First-principles data

Task: estimate the GGA-PBEsol result for the (110) facet of body-centered cubic Au (9.2 Å film).
Answer: surface energy 1.02 J/m^2
Experimentally, Au (Fm-3m) has a mean surface energy of 1.4 J/m² (solid-vapor).

Task: estimate the PET-OMAD-S+D3(BJ) (machine-learned potential) result for triclinic Hf4TiSnS12 in P-1, triclinic.
Answer: average volume per atom 19.9 Å³ per atom

Q: What does r²SCAN give for NaLaHfZrO6 in Cm?
A: The formation energy per atom is -3.57 eV atom⁻¹.

Q: What does SevenNet-l3i5 (machine-learned potential) give for NaBiSeS in I41md?
A: The highest phonon frequency at q = 0 for the cell used in the calculation is 189.0 1/cm.

Q: What does GGA-PBEsol give for the (11-20) surface of δ-WN in P-6m2 (7.1 Å film)?
A: The surface energy is 2.14 J/m^2.

Task: estimate the PET-OMat-S (machine-learned potential) result for monoclinic CaSb2 in P2_1/m, monoclinic.
Answer: average volume per atom 29.1 Å³ per atom

Task: estimate the HSE result for the (100) surface of Al5P2As3 in I-4m2 (7.9 Å film).
Answer: E_vac − E_CBM 4.12 eV

Q: What does GGA-PBEsol give for the (100) surface of K5Sr2Bi3 in I4/mmm (11.5 Å film) (remark: doubtful: the gap is so narrow that the bands may be crossed or inverted)?
A: The theoretical direct band gap is 0.092 eV.

Task: estimate the GGA-PBEsol result for ilmenite-type LiTaO3 in R-3, rhombohedral.
Answer: formation energy per atom -2.72 eV atom⁻¹
Experimentally, LiTaO3 (hexagonal, R3c) has a formation enthalpy of -1419.2 kJ/mol, or -2.9418 eV/atom (298 K).

Q: What does PW91 give for the (010) facet of monoclinic Mg2STe in Cm, monoclinic (6.5 Å film)?
A: The ionisation energy is 5.72 eV.

Q: What does GGA-PBEsol give for L10 PdPt in P4/mmm, tetragonal (remark: doubtful)?
A: The near-Fermi-level density of states (DOS, window half-width ≈ 0.4 eV) is 1.539 states/eV per atom and the mixing energy relative to Pt and Pd in the Fm-3m structure is -23.88 meV per atom.

Q: What does GGA-PBEsol give for rhombohedral CdZrS3 in R-3c, rhombohedral?
A: The highest phonon frequency at q = 0 for the cell used in the calculation is 393.6 1/cm.

Q: What does GGA-PBEsol give for a neutral Sb vacancy in GaSb in P3m1 (36-atom cell)?
A: The average nearest-neighbor outward relaxation at the defect site is -0.397 Å and the max. displacement of host atoms is 0.970 Å.

Q: What does GGA-PBEsol give for monoclinic Hf6NbVN8 in P2/m, monoclinic?
A: The average distance d_avg from V to the 6 nearest atoms is 2.162 Å and the average distance d_avg from Nb to the 6 nearest atoms is 2.202 Å.

Task: estimate the PBE+D3(BJ) result for orthorhombic Au4Br3Cl in Imm2, orthorhombic.
Answer: ρ 8.137 g/cc, avg. NN distance rNN 2.390 Å, a-axis lattice constant 6.926 Å, unit cell dimension b 7.021 Å, c lattice constant 8.923 Å and average distance d_avg from Cl to the 2 nearest atoms 2.320 Å

Q: What does PW91 give for Nb2RhGa in Pmmm?
A: The near-Fermi-level density of states (DOS, window half-width ≈ 0.2 eV) is 0.606 states/eV per atom.

Q: What does GFN1-xTB (tight binding) give for neutral antisite Si on the C sublattice in orthorhombic Si2CGe in Pmn2_1, orthorhombic (32-atom cell)?
A: The near-Fermi-level density of states (DOS, window half-width ≈ 0.4 eV) is 0.159 states/eV per atom.

Task: estimate the PET-OMat-S (machine-learned potential) result for cubic WAu in Pm-3m, cubic.
Answer: mixing energy relative to Au and W in the Im-3m structure 797.7 meV per atom

Q: What does PBE+U give for the (100) facet of tetragonal HfTiO4 in I-4m2, tetragonal (7.8 Å film) (remark: doubtful: it includes the strain energy of another functional's geometry)?
A: The surface energy is 0.83 J/m^2.

Task: estimate the r²SCAN result for a neutral Ge vacancy (site 7 of 7) in monoclinic Sn2SiGe7 in Cm, monoclinic (30-atom cell).
Answer: near-Fermi-level density of states (DOS, window half-width ≈ 0.4 eV) 0.223 states/eV per atom

Task: estimate the LDA result for the (100) facet of orthorhombic Ti2CSi in Imm2, orthorhombic (8.8 Å film) (remark: doubtful: it includes the strain energy of another functional's geometry).
Answer: surface energy 2.52 J/m^2

Task: estimate the GGA-PBEsol result for rhombohedral Pb2SeTe in R-3m, rhombohedral.
Answer: average volume per atom 30.6 Å³ per atom

Task: estimate the MACE-MPA-0 (machine-learned potential) result for a substitutional Cd impurity at the Al site in MoAlB MAB phase in Cmcm, orthorhombic (1 in 10).
Answer: ΔE_sub 1.83 eV

Q: What does GGA-PBE give for monoclinic Ga2Al2NAs3 in Pm, monoclinic?
A: The average volume per atom is 20.3 Å³ per atom.

Q: What does r²SCAN give for trigonal SnGe5Si2 in P3m1, trigonal?
A: The near-Fermi-level density of states (DOS, window half-width ≈ 0.4 eV) is 0.066 states/eV per atom.

Task: estimate the GGA-PBE result for the (11-20) facet of rhombohedral AuSbTe2 in R3m, rhombohedral (8.3 Å film).
Answer: electron work function 4.72 eV

Task: estimate the GGA-PBEsol result for the (11-20) facet of hexagonal SrLa in P-6m2, hexagonal (9.6 Å film).
Answer: avg. NN distance rNN 3.603 Å, film thickness (nucleus to nucleus) 8.502 Å and shortest interatomic distance 3.345 Å

Task: estimate the LDA result for Pb substituting for Sb in half-Heusler TiCoSb in F-43m (1 in 8) (remark: doubtful).
Answer: net μ_spin per cell 0.293 μ_B and largest atomic spin magnetic moment 0.053 μ_B

Task: estimate the PBE+D3(BJ) result for a 2D sheet of monoclinic SnSSe in P2_1/m, monoclinic (2 layers).
Answer: ionisation energy 6.05 eV

Q: What does GGA-PBE give for a neutral Fe vacancy in Fe in I4/mmm (32-atom cell)?
A: The average nearest-neighbor outward relaxation at the defect site is -0.017 Å and the max. displacement of host atoms is 0.039 Å.

Q: What does HSE03 give for neutral antisite Ge on the Zn sublattice in a sheet of ZnGeCl6 (32-atom cell)?
A: The ionisation energy is 7.29 eV.

Q: What does GGA-PBEsol give for the (11-20) facet of trigonal GaAlInP3 in P3m1, trigonal (9.9 Å film)?
A: The avg. NN distance rNN is 2.371 Å, the film thickness (nucleus to nucleus) is 8.748 Å and the shortest interatomic distance is 2.318 Å.